PBE+D3(BJ) run on Hg2SiO4 [No. 70], 2D sheet, 1 layer finished: enthalpy of formation = -1.2 eV per atom
PBEsol run on Zn5SSe2Te2 [No. 160] finished: enthalpy of formation = -0.5 eV per atom
PBE run on YInGa2Al2N6 [No. 8] finished: enthalpy of formation = -0.9 eV per atom
r2SCAN run on TaWMoAs2P [Cm] (remark: doubtful: it includes the strain energy of another functional's geometry) finished: enthalpy of formation = -0.4 eV per atom
PBEsol run on In3Ga3SbP5 [No. 157] finished: enthalpy of formation = -0.2 eV per atom
PET-OMat-S (machine-learned potential) run on Ca3SiGe5 [R3] finished: enthalpy of formation = -0.5 eV per atom
PBEsol run on RhCoPtAl3 intermetallic [No. 71] finished: enthalpy of formation = -0.9 eV per atom
r2SCAN run on zirconium disulphide [No. 62] finished: enthalpy of formation = -1.7 eV per atom [lab value: ZrS2 (P-3m1): formation enthalpy -135.3 kcal/mol, or -1.956 eV/atom (298 K)]
SevenNet-l3i5+D3(BJ) (machine-learned potential) run on aluminium monoselenide [No. 12], 2D sheet, 1 layer finished: enthalpy of formation = -0.5 eV per atom
PBEsol run on CrCoCu [Imm2] finished: enthalpy of formation = 0.2 eV per atom
LDA run on NbSiAs [No. 129] (remark: doubtful: it includes the strain energy of another functional's geometry) finished: enthalpy of formation = -0.7 eV per atom
r2SCAN+D3(BJ) run on zinc mercury telluride ZnHgTe2 [No. 8] (remark: doubtful: it includes the strain energy of another functional's geometry) finished: enthalpy of formation = -0.4 eV per atom
PBEsol run on MnP-type chromium(III) phosphide [No. 62] finished: enthalpy of formation = -0.7 eV per atom [lab value: formation enthalpy -106.7 kJ/mol (298 K, relative to red phosphorus)]
LDA run on Mo3Se2S4 [No. 1], 2D sheet, 1 layer (remark: doubtful: it includes the strain energy of another functional's geometry) finished: enthalpy of formation = -1.0 eV per atom
r2SCAN run on Ge2NBr [No. 31] (remark: doubtful: it includes the strain energy of another functional's geometry) finished: enthalpy of formation = 0.0 eV per atom
SevenNet-l3i5 (machine-learned potential) run on Cs2CdCl2F2 [No. 139] finished: enthalpy of formation = -2.1 eV per atom